Simulation summary

formula & case & method & remark & activation enthalpy at 298 K (from separated reactants, singlet path) [kJ/mol] \\
\hline
gas-phase reaction CH3C(O)OH + SiF(OSiH3)3 → HF + Si(OSiH3)3(OC(O)(CH3)) & second reactant: a molecular model of a fluoride; surface modeled: silica & PW6B95-D3(BJ)//ωB97X-D3(BJ) & not checked against measurements & 49.0 \\